DFT results

Mo2CuNiAl8 [P4/mmm, #123] (-1.2% biaxial strain parallel to (100)) was studied in DFT-PBEsol, where its volume equals 16.9 Å³ per atom.
Within DFT-PBEsol, wurtzite SiGe ([11-20] axis strained uniaxially by +1.2%) is found to have a volume of 21.4 Å³ per atom.